## H2S adsorbed on α-quartz SiO2(10-10) with 7.6 vicinal silanols per nm², coverage 0.76 per nm², intact
ωB97M-V//r2SCAN+rVV10 results
remark: the same calculation in r2SCAN+rVV10 missed its lab check
Ead (negative values indicate attraction to the surface): -0.35 eV

## SiI2N(CH3)2(ads) → N(CH3)2(ads) + SiI2(ads) on TiSi(210) (Si termination, cell axes b < c < a)
optB88-vdW//rev-vdW-DF2 results
remark: not checked against measurements; a bond is so stretched that an adsorbate may be little more than its pieces
ΔE_rxn (species adsorbed separately): 0.26 eV

## electron-induced heterolytic cleavage TaF3(NH2) → TaF2(NH2)⁺ + F⁻ in the gas phase
CCSD(T)//ωB97X-D3(BJ) results
remark: not checked against measurements
thermodynamic threshold energy at 0 K: 9.52 eV

## monoclinic HfO2 (P21/c), (F_O + H_i) complex, charge 0, on the O site with 3 Hf at 2.04 to 2.14 Å, atom: F with 3 Hf at 2.15 to 2.28 Å and 5 O at 2.52 to 2.64 Å, part of the defect
r2SCAN ΔSCF results
remark: such values missed their lab check, which had only other elements
F 1s core-level binding energy shift relative to substitutional F on the O site in charge state +1: -0.62 eV
initial-state contribution to the F 1s core-level shift relative to substitutional F on the O site in charge state +1: -0.50 eV
final-state relaxation contribution to the F 1s BE shift (reference: F on the O sublattice at charge +1): -0.12 eV

## Ir-on-Ir(111) thermal ALD recipe (pulse 1: Ir(MeCp)(1,5-cyclooctadiene), pulse 2: O2, pulse 3: H2), doses: 10 Pa for 2 s then 100 Pa for 10 s then 100 Pa for 10 s, with 5 s purges, cod: 1,5-cyclooctadiene
a mean-field microkinetic model on optB88-vdW//rev-vdW-DF2 (worse than guessing on published processes) results
remark: this model missed its lab check; the model has no sink for the precursor's carbon, so any that stays limits growth; no growth of Ir, with solid C favoured; that may be false, as this functional puts deposition too far uphill
net Ir growth per cycle at 100 °C: 0.00 atoms/nm²

## gas-phase reaction AsH2(hmds) → AsH + SiMe3(NHSiMe3), hmds: bis(trimethylsilyl)amido
transition-state theory on r2SCAN-D4//PBE0-D3(BJ) results
remark: not checked against measurements; the products need a change of spin
lg(k∞/s⁻¹) at T = 200 °C: -5.7
lg(k∞/s⁻¹) at T = 300 °C: -2.4
lg(k∞/s⁻¹) at T = 400 °C: 0.0

## Cu (111), bare, reaction C2H5* + H2O → C2H6 + OH* at a full inhibitor layer of iodoethane (bound by EtI → C2H5* + I*; 2.7 per nm²), 10 Pa gas pressure, 1.48 nm² cell
transition-state theory on optB88-vdW//r2SCAN+rVV10 results
remark: r2SCAN+rVV10 missed its lab check on layers' densities and losses
log10 of net reaction events per site per second at 150 °C, disregarding competing reactions: -3.6
log10 of net reaction events per site per second at 250 °C, disregarding competing reactions: -2.7
log10 of net reaction events per site per second at 350 °C, disregarding competing reactions: -2.1
log10 of net reaction events per site per second at 450 °C, disregarding competing reactions: -1.6

## HfCl4/CoSi2(111), clean surface, Si-Co-Si trilayer termination, associative (non-dissociative) adsorption at 0.91 nm⁻²
rev-vdW-DF2 results
remark: not checked against measurements; at best metastable, as a reacted form is lower in r2SCAN+rVV10
Ead (negative values indicate attraction to the surface): -0.89 eV